DFT results

## interstitial H near the interface of SiO2 on Si0.75Ge0.25(110) strained to Si, 9.5-Å depth in Si0.75Ge0.25 relative to interface 2, 2 Si first neighbours at q = +1 versus 1 at q = -1
HSE06 hybrid DFT results
remark: one site in one model; a metastable level; this method missed its lab check
transition level above valence band of Si0.75Ge0.25 (+1/0): 0.74 eV
transition level below conduction band of Si0.75Ge0.25 (+1/0): 0.15 eV
transition level above valence band of amorphous SiO2 (+1/0): 4.59 eV
transition level below conduction band of amorphous SiO2 (+1/0): 2.88 eV
transition level above valence band of Si0.75Ge0.25 (0/-1): 0.21 eV
transition level below conduction band of Si0.75Ge0.25 (0/-1): 0.69 eV